DFT results

PBEsol ΔSCF on r2SCAN+rVV10 geometries run on amorphous Si₃N₄ surface with 4.3 NH₂ and 4.3 NH groups per nm², F atom (bonded to Hf; accepting an H bond from N; F-Hf 1.95 Å) of intact adsorbed HfF4, adsorbed at a surface density of 0.86 × 10¹⁴ per cm² (remark: not checked against measurements; one small patch, and a learned potential made the glass; the surface is metastable, as it has a lower form) finished: core-level F 1s binding-energy shift (relative to F bonded to Hf in gaseous HfF4) = -3.61 eV
r2SCAN-D4//PBE0-D3(BJ) run on gas-phase reaction As(vinyl)3 → As(vinyl)2 + vinyl (remark: not checked against measurements) finished: bond dissociation enthalpy at 298 K = 247.5 kJ/mol
HSE06 run on β-Ga2O3 [C2/m], interstitial Ga, charge +2, spin 1/2, about Cs symmetry, nucleus: O with 3 Ga at 1.82 to 1.84 Å, 1.82 Å from the atom with the most spin (remark: this charge is never the stable one) finished: principal ¹⁷O hyperfine value (smallest in size) = -78.6 MHz, principal ¹⁷O hyperfine value (middle in size) = -78.7 MHz, principal ¹⁷O hyperfine value (largest in size) = -103 MHz, core-polarization part of the isotropic ¹⁷O hyperfine coupling = 4.86 MHz
HSE06 on r2SCAN geometries run on amorphous InGaZnO₄ with a low mass density of 5.24 g cm⁻³, Ga atom (bonded to 4 O at 1.82 to 1.90 Å), melt-quench model no. 6, without defects (remark: such values missed their lab check; a learned potential made the glass) finished: quadrupole coupling C_Q of ⁷¹Ga = -19.7 MHz
PBEsol run on HfO2 [Pca21], N migration by the vacancy mechanism, path: the lowest for long-range travel along one line, on O's site, paired with a vacancy of O, charge +1 (remark: a rival form or path lies close; not checked against measurements) finished: lowest principal value of the saddle's elastic dipole less the ground state's orientation average (positive if it expands the crystal) = -12.1 eV, middle principal value of the saddle's elastic dipole less the ground state's orientation average (positive if it expands the crystal) = 7.8 eV, highest principal value of the saddle's elastic dipole less the ground state's orientation average (positive if it expands the crystal) = 11.2 eV
r2SCAN run on La-doped wurtzite Al₀.₈₃Sc₀.₁₇N with La on 4.17% of cation sites, σ = 0, monodomain, single SQS configuration, Al₃₈Sc₈La₂N₄₈ (remark: the same calculation in r2SCAN+rVV10 missed its lab check) finished: piezoelectric constant d33 = 9.3 pm/V, piezoelectric constant d31 = -3.8 pm/V, piezoelectric constant d15 = -3.9 pm/V, piezoelectric constant d33,f of a clamped film (along c) = 6.15 pm/V
DD-PBE0 on r2SCAN geometries run on interstitial Al atom in amorphous SiOC with 9% C and no H, EF at midgap (remark: not checked against measurements; the glass is a bond-switching model) finished: most stable charge state = 1 e
HSE06 on r2SCAN geometries run on an extra Cu atom in hydrogenated amorphous carbon (a-C:H) with 36% H, charge +1, Fermi level at mid-gap, mean over cells' lowest sites (remark: not checked against measurements; the glass is a bond-switching model; the glass settled further in some cells) finished: solution energy (against a free Cu atom) = -1.03 eV
r2SCAN+rVV10//rev-vdW-DF2 run on reaction MoH2Cp2* + H* → MoHCp2* + H2* on Mo(110) (remark: this method puts whole depositions too far uphill) finished: reaction energy (each species adsorbed separately) = -0.84 eV
r2SCAN+rVV10 run on OH-terminated α-cristobalite SiO₂(101), 4.9 single SiOH/nm², reaction O-H* + CoCp2 → O-Co(C5H5)* + CpH (first ligand exchange), slab model with a 1.63 nm² lateral cell (remark: not checked against measurements; its electronic state is in doubt) finished: reaction energy (from the separated reactants to the separated products) = 0.93 eV, reaction energy (from the separated reactants to the separated products, at the best site found) = 0.54 eV, desorption energy of the gaseous product = 1.30 eV
PBEsol run on La,F-codoped polar orthorhombic Hf₀.₅Zr₀.₅O₂ (Pca2₁) with La on 6.25% of cation sites and F on 3.12% of anion sites, at zero stress, single quasirandom Hf₁₅Zr₁₅La₂O₆₂F₂ supercell without domain walls, tensor axes: 1 long axis, 3 along P (P = 0 in fluorite) (remark: not checked against measurements) finished: piezoelectric constant e33 = -1.44 C/m², piezoelectric constant e31 = -1.60 C/m², piezoelectric constant e32 = -1.41 C/m², piezoelectric constant e15 = -0.25 C/m², piezoelectric constant e24 = 0.76 C/m²
r2SCAN+rVV10//rev-vdW-DF2 run on Zn(C2H5)2F adsorbed on W(110) (remark: the same calculation in rev-vdW-DF2 missed its lab check; an adsorbate has partly split; some starts fell apart, so it may be short-lived) finished: formation energy (against Zn(s), CH4(g), HF(g) and H2(g)) = 0.87 eV